Calculated properties

Pd2CuAu3 (Cmmm) was studied in r2SCAN meta-GGA, where its small-sphere absorption in water over the 400–700 nm range equals 21 μm²/μm³ and its small-sphere absorption in water over the 700–1350 nm range equals 5.0 μm²/μm³.
Within r²SCAN+rVV10, Ca2RhSb2 (C2/m) is found to have an average imaginary part of the interband relative permittivity (800–2500 nm) of 19.
Nb4B3C2 (Cmcm) was studied in r2SCAN meta-GGA, where its C44 equals 186 GPa, its C55 equals 269 GPa and its C66 equals 195 GPa.
Within r2SCAN meta-GGA, ZnIn (P6_3/mmc) is found to have a hyperbolic bandwidth of 0.00 eV and an average imaginary part of the interband relative permittivity (800–2500 nm) of 60.
Within r2SCAN meta-GGA, Sc4Si2N (I4/mmm) is found to have an EFG Vzz (Si) of -1.57 ×10²¹ V/m², an asymmetry parameter η of the Si EFG tensor of 0.00, an EFG Vzz (N) of 3.10 ×10²¹ V/m², an asymmetry parameter η of the N EFG tensor of 0.00, an absolute value of eQV_zz/h at the nitrogen nucleus of 1.53 MHz and a highest N NQR frequency of 1.15 MHz.
ordered Ta0.5Nb0.5Pd (Pmmm) was studied in r2SCAN meta-GGA, where its EFG Vzz (Ta) equals -1.19 ×10²¹ V/m², its asymmetry parameter η of the Ta EFG tensor equals 0.21, its absolute value of eQV_zz/h at the tantalum nucleus equals 91.5 MHz, its highest Ta NQR frequency equals 19.5 MHz, its EFG Vzz (Nb) equals 0.79 ×10²¹ V/m² and its asymmetry parameter η of the Nb EFG tensor equals 0.70.
C22H32N12O10Zn (P-1) was studied in r²SCAN+rVV10, where its mean Bader effective charge QB of Zn equals 1.47 e, its mean Bader effective charge QB of C equals 0.59 e, its mean Bader effective charge QB of O equals -1.26 e, its mean Bader effective charge QB of N equals -0.92 e and its mean Bader effective charge QB of H equals 0.29 e.
Within r2SCAN meta-GGA, FePt8Zn2 (C2/m) is found to have a worst-axis resistivity scaling figure of merit ρ0 × λ of 16.1 ×10⁻¹⁶ Ω m² and a transport spin polarization of 25 %.
Within r2SCAN meta-GGA, CoPSe (Pca2_1) is found to have an EFG Vzz (Co) of -3.29 ×10²¹ V/m², an asymmetry parameter η of the Co EFG tensor of 0.18, an absolute value of eQV_zz/h at the cobalt nucleus of 33.4 MHz, a highest Co NQR frequency of 7.14 MHz, an EFG Vzz (P) of 9.93 ×10²¹ V/m² and an asymmetry parameter η of the P EFG tensor of 0.01.
Within r2SCAN meta-GGA, LaSc2Mg (Immm) is found to have an electronic density of states at the Fermi level N(EF) of 0.88 per eV per atom.
Within r2SCAN meta-GGA, Sc2NiCu3 (R-3m) is found to have an ε1 at 633 nm of -5.2 and an imaginary part of the dielectric constant at a wavelength of 633 nm of 16.
Within r2SCAN meta-GGA, BaAuGa3 (I4mm) is found to have an imaginary part of the dielectric constant due to interband transitions at 3 eV of 13 and an imaginary part of the dielectric constant due to interband transitions at 5 eV of 5.6.
Cu6Zn6Sn (Immm) was studied in r2SCAN meta-GGA, where its density of states at the Fermi energy including spin-orbit interaction equals 0.22 per eV per atom.
Within r²SCAN+U, MgMn4Ta4Nb4O24 (P1) is found to have a C24 of 13.0 GPa, a C25 of 4.1 GPa, a C26 of -1.8 GPa, a C34 of 7.2 GPa, a C35 of 7.4 GPa and a C36 of -3.2 GPa.
AgVF6 (R-3) was studied in r2SCAN meta-GGA, where its first-neighbor distance r(V–F) equals 1.79 angstrom and its first-neighbor distance r(Ag–F) equals 2.37 angstrom.
TiNb6Mo (Cmmm) was studied in r2SCAN meta-GGA, where its worst-axis resistivity scaling figure of merit ρ0 × λ equals 9.95 ×10⁻¹⁶ Ω m².
FeSb3(PO4)4 (Pm) was studied in r²SCAN+U, where its max. atomic-sphere spin moment ms equals 3.91 Bohr magnetons.
Within r2SCAN meta-GGA, hexagonal Y2Fe17 (P6_3/mmc) is found to have an E_f of 0.0 eV/atom.
Within HSE06 hybrid DFT, RbHgFe2Cl8 (C2/m) is found to have a magnitude of the largest Fe magnetic moment within atomic spheres of 3.89 Bohr magnetons, a magnitude of the largest Hg magnetic moment within atomic spheres of 0.33 Bohr magnetons and a magnitude of the largest Cl magnetic moment within atomic spheres of 0.15 Bohr magnetons.
VCoB (Pmma) was studied in r2SCAN meta-GGA, where its volume per atom equals 9 Å3/atom.
CaLaRh4In2 (P-6m2) was studied in r2SCAN meta-GGA, where its hyperbolic bandwidth equals 0.00 eV and its average imaginary part of the interband relative permittivity (800–2500 nm) equals 41.
Within r²SCAN+rVV10, Y8Ge3TeSe4 (R-3m) is found to have a worst-axis resistivity scaling figure of merit ρ0 × λ of 28.9 ×10⁻¹⁶ Ω m².
Within r²SCAN+U, KV(SO4)2 (R-3) is found to have an electron density-of-states effective mass of 5.2 m_e, an electron effective density of states (Nc) at 300 K of 3e+20 cm^-3, a gap to the next-higher conduction band in the same spin channel of 1.99 eV, an energy of the opposite-spin conduction band minimum above the CBM of 1.31 eV, an effective hole mass of 6.1 m_e and a mh* (DOS) of 8.9 m_e.
Within r2SCAN meta-GGA, Sr2Mg2Al15 (R-3m) is found to have a bare intraband plasma frequency ħω_p of 5.02 eV, a lowest bare plasma energy over all polarisations of 4.74 eV, a lowest plasmon energy ħω_pl of 13.68 eV, a LSPR quality factor −ε′/ε″ (λ = 633 nm) of 0.91, a solar absorptance of an opaque sample of 20 % and a visible light transmission (VLT) through a 10 nm film of 12 %.